First-principles data

Calculations on NpH$_{4}$I$_{5}$ (space group P1) with r2SCAN+rVV10 shifted to the HSE06 gap yield a refractive index n (λ → ∞) of 2.30, an electronic contribution to the dielectric constant of 5.30, a n(589 nm) of 2.37, a double refraction at long wavelengths of 0.829, a birefringence at 589 nm of 1.220 and a photon energy hν at the 1 per micron onset of direct absorption of 1.85 eV.
Calculations on Sr2HfRuO6 (space group Fm-3m) with DFT-r2SCAN yield a computed insulating-spin bandgap of 2.94 eV.
Calculations on CuScTe$_{2}$ (space group C2/m) with r2SCAN+rVV10 yield a volume of 25.0 Å³/atom.
With DFT-r2SCAN, we obtain for Ti$_{3}$GaC$_{2}$ MAX phase a DOS at E$_{F}$ of 0.28 per eV per atom.
Calculations on HfTeO5 (space group C2/c) with DFT-r2SCAN yield a C$_{11}$ of 537 GPa, a C$_{12}$ of 47.5 GPa, a C$_{13}$ of 138 GPa, a C$_{22}$ of 422 GPa, a C$_{23}$ of 131 GPa and a C$_{33}$ of 327 GPa.
With DFT-r2SCAN, we obtain for CaCu$_{3}$Sn$_{4}$O$_{12}$ (space group Im$\bar{3}$) a magnetisation μ$_{0M}$ of 0.16 T.
With r2SCAN + spin-orbit coupling, we obtain for CsAuCl2 (space group R-3m) a magnitude of the valence-band spin splitting of 0.00 meV, a spin-splitting parameter α of the valence band of 0.00 eV Å, a spin-orbit-induced spin splitting in the conduction band of 0.00 meV and a CB spin-splitting coefficient α of 0.00 eV Å.
With r2SCAN+rVV10, we obtain for C9H20Br5N (space group I-4) an E$_{hull}$ of 114 meV per atom, a cohesive energy of 3.83 eV per atom and a ρ of 2.26 g cm⁻³.
With DFT-r2SCAN, we obtain for Mg$_{6}$Rh$_{2}$Au (space group P$\bar{3}$m1) a perceptual lightness L* of 78, a redness (a*) of 1, a colour coordinate b* of -1 and a C* value in CIELAB color space of 2.
With DFT-r2SCAN, we obtain for Pd$_{2}$Ag$_{8}$Au (space group C2/m) an electron occupation of the 4d subshell per palladium atom of 9.5, an occupied Pd 4d band centre relative to E$_{F}$ of -2.13 eV, an electron occupation of the 4d subshell per silver atom of 9.9, an occupied Ag 4d band centre relative to E$_{F}$ of -4.64 eV, an electron occupation of the 5d subshell per gold atom of 9.8 and an occupied Au 5d band centre relative to E$_{F}$ of -4.36 eV.
With r2SCAN+rVV10, we obtain for C$_{12}$H$_{10}$ClIN$_{2}$ (space group P$\bar{1}$) an electron occupation of the 2p subshell per carbon atom of 2.7, a centre of gravity of the occupied C 2p states with respect to the top of the valence band of -5.56 eV, an electron occupation of the 1s subshell per hydrogen atom of 0.7, a centre of gravity of the occupied H 1s states with respect to the top of the valence band of -6.54 eV, an electron occupation of the 2p subshell per nitrogen atom of 2.7 and a centre of gravity of the occupied N 2p states with respect to the top of the valence band of -5.40 eV.
With DFT-r2SCAN, we obtain for Zr$_{10}$BSb$_{6}$ (space group P$\bar{3}$1m) a C$_{11}$ of 229 GPa, a C$_{12}$ of 94.2 GPa, a C$_{13}$ of 61.0 GPa, a C$_{33}$ of 211 GPa, a C$_{44}$ of 55.9 GPa and a C$_{15}$ of 18.1 GPa.